HSE06 ΔSCF on r2SCAN+rVV10 geometries run on aminated monoclinic HfO2(001), with 3.8 bridging NH2 and 3.8 bridging OH per nm², Cl atom (in ClMoO2; bonded to Mo) of the adsorbed product of the step N-H* + MoO2Cl2 → N-MoO2Cl* + HCl, coverage 0.95 per nm² (remark: not checked against measurements; the surface is metastable, as it has a lower form; the product may have lower forms) finished: EB(Cl 2p3/2) − EB(Cl 2p3/2, Cl bonded to Mo in MoO2Cl2 gas) = -3.35 eV